When an O vacancy in amorphous In-Ga-Zn oxide (In:Ga:Zn = 2:1:2) (161-atom sample no. 6) is calculated with r2SCAN meta-GGA (remark: a learned potential made the glass; not checked against measurements; corrected for the glass's own relaxation), the percolation barrier for migration, referenced to the deepest site, charge +2 is 1.60 eV.

We ran rev-vdW-DF2//r²SCAN+rVV10 on Mo(C6H6)2 adsorbed on a full inhibitor layer of acetylacetone (enol) (bound by Hacac → C5H7O2* + ½ H2; 3.4 per nm²), less one molecule per cell, on bare TiN(100) (1.78 nm² cell) (remark: not checked against measurements; a structure isn't fully relaxed; its electronic state is in doubt) and found that its ΔE_ads for the molecularly adsorbed state (negative = stable) is -0.44 eV.

When an O atom (bonded to 3 In; 3.27 Å from the defect) at interstitial H (charge -1; as H on metal; nearest metals In at 1.8 Å, Ga at 2.4 Å, In at 2.6 Å, In at 3.2 Å and Zn at 3.4 Å) in amorphous phase of In-Ga-Zn-O with 2:1:1 cation stoichiometry is calculated with LAK on r²SCAN geometries (remark: such values missed their lab check; a learned potential made the glass; usually not the lowest form at this charge; includes a lasting rearrangement of the glass), the ¹⁷O quadrupolar coupling constant C_Q is -4.05 MHz.

When Ti(C₂H₅)Br₃_ad → Ti(C₂H₄)Br₃_ad + H_ad on Al-terminated γ-TiAl (110) is calculated with RPBE//rev-vdW-DF2 (remark: further bonds break past the saddle), the activation barrier relative to the adsorbed reactant is 0.91 eV.

When TaSi₂(s) formation via TaI₅(g) + 13/4 SiH₃CH₃(g) → TaSi₂(s) + 5/4 SiI₄(g) + 13/4 H₂(g) + 13/4 CH₄(g) is calculated with optB88-vdW//rev-vdW-DF2 (remark: this method missed its lab check, putting depositions too far uphill), the electronic contribution to the reaction energy is -1.89 eV, the reaction free energy at 200 °C with each gas at 1 bar is -3.42 eV, the reaction free energy at 300 °C with each gas at 1 bar is -3.74 eV and the reaction free energy at 400 °C with each gas at 1 bar is -4.06 eV.

When the loss of one H atom from adsorbed CCHCHCHC(C)CHC to the Ru(10-11) surface, leaving CCHC(C)CHCCHC* and H* is calculated with harmonic transition-state theory on r²SCAN+rVV10//rev-vdW-DF2 (remark: the same calculation in rev-vdW-DF2 missed its lab check on barriers), the log10 k_fwd (s⁻¹) at 200 °C is 5.4, the log10 k_fwd (s⁻¹) at 300 °C is 6.8, the log10 k_fwd (s⁻¹) at 400 °C is 7.8 and the 300 °C reverse rate constant per site at unit coverages, log10(k/s⁻¹) is 1.6.

When the reaction [C4H12NSi]* + Mo(NMe2)4 → NMe2* + [C4H12NSi]Mo(NMe2)3* (Mo(NMe2)4 = tetrakis(dimethylamido)molybdenum) at a full inhibitor layer of bis(dimethylamino)dimethylsilane (bound by SiMe2(NMe2)2 → SiC4H12N* + C2H6N*; 1.3 per nm²) on clean W(110) (1.48 nm² cell, gas at 10 Pa) is calculated with transition-state theory on optB88-vdW//r²SCAN+rVV10 (remark: not checked against measurements; from a constrained structure, not a true saddle; with estimated vibrations), the decadic logarithm of the rate coefficient in s⁻¹ for reaction out of the adsorbed state at 250 °C is -28.1.

When Y_In at the (111) intrinsic stacking fault in AsIn [F-43m, cubic] (charge 0, relative to its site in the bulk) is calculated with r²SCAN (VASP) (remark: not checked against measurements), the segregation energy in a hexagonally stacked layer 0.4 Å from the fault centre towards the cation face is -0.109 eV, the relative defect energy ΔE at a hexagonal (h) site 3.1 Å from the fault mid-plane towards the anion-polar face is -0.063 eV, the segregation energy in a cubic-stacked layer 4.0 Å from the fault centre towards the cation face is -0.056 eV and the segregation energy in a cubic-stacked layer 11.1 Å from the fault centre towards the cation face is -0.001 eV.

We ran rev-vdW-DF2 on multilayer WSe₂ (layers: 5, stacking: AbA BaB AcA CbC BcB) (sites lettered from the bottom, anions in capitals) (remark: not checked against measurements) and found that its a (constrained to the monolayer lattice constant a_ML) is 3.299 Å, its per-interface interlayer cohesive energy is 22.80 meV Å⁻², its ΔV (top vacuum − bottom vacuum) is -106.6 mV and its out-of-plane 2D polarization (positive upward) is -0.944 pC/m.

We ran rev-vdW-DF2//r²SCAN+rVV10 on the reaction BH3(g) → BH2* + H* (dissociative adsorption) at the two atoms of one dimer (bare Si and bare Si) on adsorbate-free Si(001)-(2×1) with one Ga atom immediately below the reaction site (2.36 nm² cell) (remark: r2SCAN+rVV10 missed its lab check on barriers) and found that its E_a (relative to the adsorbed state) is 0.10 eV, its saddle-point energy relative to the separated reactants is -1.85 eV and its E_a,rev is 0.02 eV.

We ran scalar-relativistic MP2 on an isolated system of one neutral vanadium atom and one neutral indium atom (lowest electronic state found, relative to the separate atoms) (remark: not checked against measurements) and found that its interaction energy at a separation of 2.4 Å is -0.621 eV.

When MoNCl adsorbed on Mo/N-terminated β-Mo2N(001) is calculated with rev-vdW-DF2 (remark: this method missed its lab check), the formation energy taking Mo(s), HCl(g), NH₃(g) and H₂(g) as the reference states is -1.24 eV.

When interstitial H in amorphous In-Ga-Zn oxide (In:Ga:Zn = 10:1:1) (mean over sites, Fermi level at the conduction band minimum, against ½H2) is calculated with r2SCAN meta-GGA (remark: a learned potential made the glass; not checked against measurements), the defect formation energy E^f[X^q] for q = +1 is -1.35 eV and the formation energy of the defect with charge -1 (non-hydride configurations excluded at charge -1) is 1.53 eV.

We ran PBE0-D3(BJ)/SMD//B3LYP-D4 on Si-Si bond scission by HF₂⁻(aq) in Si(OSiH₃)(SiH₃)₂-SiH₃ (a molecular model of Si under native oxide) (3 further explicit waters, etchant at 1 mol/L, an alternative to the lowest path found, direct path with no adduct) (remark: this method missed its lab check) and found that its ΔG‡ at 25 °C (maximum rise in G from the reactants or any prior minimum) is 111.3 kJ/mol.

We ran BEEF-vdW on rev-vdW-DF2 geometries on an ordered monolayer of the aminosilane C15H36N2Si (O-H* + R-SiMe2(NMe2) → O-SiMe2R* + HNMe2, R = 11-aminoundecyl) on α-cristobalite SiO₂(101) (4.9 single silanols/nm²) (2.45 molecules per nm², 2 per cell) (remark: not checked against measurements) and found that its ΔE_rxn per molecule (vs uncoated surface + gas, negative if favourable) is -1.61 eV.

When a surface Mo atom (bonded to H and 10 Mo, and to C and Mo of the adsorbate; 0.1 Å above the adsorbate-free surface's top heavy atom; one of 2 alike) beside reacted Mo(C6H6)2 (split into C12H11Mo (on Mo) and H (on Mo)) on clean Mo(110) (coverage 0.89 per nm²) is calculated with r²SCAN ΔSCF on r²SCAN+rVV10 geometries (remark: its lab check passed, but had no case like this; other products may be lower), the Mo 3d5/2 core-level binding energy relative to E_F (calibrated against one experimental peak) is 227.81 eV, the binding energy offset of the molybdenum 3d5/2 photoemission peak from the substrate's own peak is -0.09 eV, the initial-state contribution to the Mo 3d5/2 core-level shift relative to the substrate peak is 0.02 eV and the final-state contribution to the Mo 3d5/2 core-level shift relative to the substrate peak is -0.11 eV.

We ran ωB97M-V/SMD//B3LYP-D4 with 12 explicit outer waters on the ligand exchange [Pb(H₂O)₆]²⁺ + C₃H₂O₄²⁻ ⇄ [Pb(C₃H₂O₄)(H₂O)₃]⁰ + 3 H₂O in aqueous medium (ligand, in any protonation state: malonate) (remark: this method missed its lab check; the method's mean absolute error on like measurements is 1.8 log units) and found that its binding constant expressed as log10 K at 25 °C is 5.6 and its standard free energy of reaction (ΔG°_r, 25 °C) is -32.0 kJ/mol.

When the reaction Si-CH3 + H2 → Si-H + CH4 of one molecule with one Si-CH3 bond in organosilicate glass (SiCOH) with CH3/Si = 1 (Si₂₂C₂₂O₃₃H₆₆ model) (at one 1.85 Å bond picked for a low transition state, with the attacked Si bonded to 2 O and 2 C, and the leaving C to 3 H and 1 Si at angles of 111°, 111° and 113° to the bond) is calculated with r²SCAN+rVV10 (remark: this method missed its lab check on reaction energies; the glass is a bond-switching model), the reaction free energy (25 °C, 1 bar of each gas, by-product in the gas phase) is 0.06 eV, the reaction free energy (400 °C, 1 bar of each gas, by-product in the gas phase) is 0.02 eV and the reaction free energy (900 °C, 1 bar of each gas, by-product in the gas phase) is 0.02 eV.

When NH₃ substituting for S in freestanding monolayer 2H-MoS₂ is calculated with rev-vdW-DF2 (remark: the same atoms are lower as another defect; such values missed their lab check), the E(0/+1) - E_VBM is 0.14 eV, the E_CBM - E(0/+1) is 1.58 eV, the charge-state transition energy E(+1/0) on the absolute vacuum scale is -6.02 eV, the E(-1/0) - E_VBM is 1.67 eV, the E_CBM - E(-1/0) is 0.06 eV and the charge-state transition energy E(0/-1) on the absolute vacuum scale is -4.49 eV.

We ran r²SCAN-D4//ωB97X-D3(BJ) on the gas-phase reaction Si(CH3)3(N(CH3)2) + Si(NH2)(OSiH3)3 → Si(CH3)3(NHSi(OSiH3)3) + HN(CH3)2 (second reactant: a molecular model of an amino group on oxide; surface modeled: silicon oxynitride) (remark: not checked against measurements) and found that its activation enthalpy ΔH‡ at 298 K for the singlet pathway from isolated reactants is 94.7 kJ/mol.

We ran r²SCAN+rVV10 on the etch step (*Si)2(*SiCl)Si• + IF5(g) → (*Si)2(*SiCl)SiF + IF4(g) (the dangling bond taking F from IF5) on Si(100)-(2×1), with one Cl on each dimer atom (1.18 nm² cell) (remark: not checked against measurements) and found that its E_ads before reaction (negative = bound) is -0.28 eV and its energy of reaction between the separated reactants and the separated products is -1.72 eV.

When an O atom (bonded to 4 Zr at 2.20 to 2.23 Å; 4.4 Å into the monoclinic ZrO2(010) from the electrode's outer plane) in a stack of TiN(001)/m-ZrO₂(010)/TiN(001) (+5.5 O/nm²) is calculated with r2SCAN meta-GGA (remark: one small model of the interface), the Bader atomic charge Q_B(O) in the electronic ground state is -1.35 e and the core-hole-induced increase in on-site electron occupation for bands within about 1 eV of E_F is 0.00.

We ran ωB97M-V/SMD//B3LYP-D4 on the aqueous Hf(OH)₃-OHf(OH)₃ + F⁻ reaction (Hf–O cleavage, HfO₂ cluster model) (no further explicit waters, etchant at 1 mol/L, a path on which the metal first binds the new group) (remark: this method missed its lab check; the metal has fewer neighbors than in many solids, so may react far more easily than its film; the metal may hold too few waters; with so few waters the separated reactants lie too high, so the etchant seems too reactive; ωB97M-V's barriers on metals are below measured ones; forms with a further bridge, which can be much lower, were left out) and found that its ΔG‡ at 25 °C (maximum rise in G from the reactants or any prior minimum) is 113.6 kJ/mol and its log10 of the per-bond transition state theory rate in s⁻¹ at 25 °C in 1 M etchant is -7.1.

When Co(CH₂CHCH)(CO)₃ on Co(0001) is calculated with r²SCAN+rVV10//rev-vdW-DF2 (remark: the same calculation in rev-vdW-DF2 missed its lab check; its magnetic state may differ from rev-vdW-DF2's), the formation energy taking Co(s), CH₄(g), H₂O(g) and H₂(g) as the reference states is 7.76 eV.

When near-interface Si dangling bond (back bonds: 2 N, 1 O) in Si₂N₂O on Si(001) (3.4 Å into the amorphous Si2N2O from interface 2, total charge 0, reaction: Si• + H2 → Si-H + H) is calculated with HSE06 + transition-state theory with a kT/h prefactor (remark: one path at one site in one model; the released atom ends up bonded, not free; an end point may not be fully relaxed; not checked against measurements), the lg(k_f/s⁻¹), ZPE-corrected, at 125 °C is 4.5 and the lg(k_f/s⁻¹), ZPE-corrected, at 400 °C is 8.2.

When a Zn atom (bonded to 4 O; 3.70 Å from the defect) at an O vacancy holding one H (charge +1; as H on metal; the missing O was bonded to 2 Ga and 2 Zn; nearest metals Ga at 1.9 Å, Zn at 2.1 Å, Zn at 2.5 Å, Ga at 3.0 Å and Zn at 3.1 Å) in amorphous In-Ga-Zn oxide (In:Ga:Zn = 1:3:6) is calculated with LAK on r²SCAN geometries (remark: such values missed their lab check; a learned potential made the glass), the ⁶⁷Zn quadrupole coupling constant (C_Q) is -12.2 MHz.

We ran r²SCAN+rVV10 on orthorhombic antipolar ZrO₂ (space group No. 61, Pbca) containing gallium on 6.25% and niobium on 6.25% of its cation sites (stress-free, one quasi-random Zr28Ga2Nb2O64 cell) and found that its Ga effective coordination number is 5.9, its average bond length of Ga is 2.054 Å, its Zr effective coordination number is 6.8, its average bond length of Zr is 2.146 Å, its Nb effective coordination number is 6.6 and its average bond length of Nb is 2.046 Å.

We ran r²SCAN on HSE06 geometries on a Ge dopant on a N site (Ge_{N}) in β-N₄Si₃ [P6₃/m, hexagonal] (charge +2, spin 1/2, on the N site with 3 Si at a mean 1.73 Å, about C1 symmetry, nucleus: Si with 3 N at 1.69 to 1.72 Å and 1 Ge at 2.23 Å, 2.23 Å from the atom with the most spin) (remark: this charge is never the stable one; the isotropic part lacks core polarization) and found that its A_iso(²⁹Si) is -16.1 MHz and its anisotropic HF interaction constant b for ²⁹Si (defined by A∥ = a + 2b) is -3.84 MHz.

When layered hexagonal (held flat) AlN with Mg on 8.33% of the cation sites and Hf on 8.33% of the cation sites (stress-free, one quasi-random Al40Mg4Hf4N48 cell) is calculated with HSE06 on r²SCAN+rVV10 geometries (remark: this method missed its lab check), the calculated energy band gap (counting any defect levels) is 3.43 eV.

When the gas-phase reaction Pt(CH3)3Cp → Pt(CH3)Cp + C2H6 is calculated with ωB97M(2)//PBE0-D3(BJ) (remark: not checked against measurements; a ground state's spin is unsure), the ΔH_r(T = 298 K) is 108.3 kJ/mol.

We ran r2SCAN meta-GGA on C [Fd-3m, cubic] (in shear on (001) along [100], other stresses relaxed) and found that its minimum eigenvalue of the acoustic tensor at 21% shear strain is 288.2 GPa and its minimum eigenvalue of the acoustic tensor at 28% shear strain is 13.6 GPa.

We ran PBEsol on HSE06 geometries on a Cu dopant on a Ti site (Cu_{Ti}) in rutile O₂Ti (charge +2, spin 5/2, about C1 symmetry, nucleus: O with 3 Ti at 1.92 to 2.09 Å, 3.49 Å from the atom with the most spin, mean of 2 alike) (remark: a lower, rearranged state exists; not a gapped ground state in this method) and found that its a_iso(¹⁷O) is -2.18 MHz, its ¹⁷O dipolar hyperfine coupling T (A∥ = a_iso + 2T) is 1.55 MHz, its electric quadrupole interaction constant eQV_zz/h of O-17 is -1.44 MHz and its spin-up minus spin-down electron count in the atom's Voronoi cell is 0.097 electrons.